Calculated properties

1. CuBe₂BSe₄ (No. 121): r²SCAN+rVV10 mass density 5.00 g/cm^3, formation energy ΔE_cp relative to the most competing phases 22 meV per atom, E_coh 4.18 eV atom⁻¹
2. Sr₃LaTi₄N₈ (No. 35): r²SCAN volume 14.3 Å3/atom